Computed values

| formula | system | theory | remark | molybdenum–hydrogen bond length [Å] | shortest Mo–Mo bond length [Å] | largest bonded Mo–Mo distance [Å] | length of the Mo-C bond to the adsorbed species [Å] |
|---|---|---|---|---|---|---|---|
| pristine molybdenum (110) substrate | surface Mo atom (bonded to H and 10 Mo, and to C of the adsorbate; 0.1 Å above the adsorbate-free surface's top heavy atom; one of 2 alike) beside reacted SiH2(NEt2)2 (split into C8H21N2Si (on Mo) and H (on Mo)), coverage = 0.65/nm2 | r2SCAN+rVV10 | other products may be lower | 1.99 | 2.68 | 3.19 | 2.46 |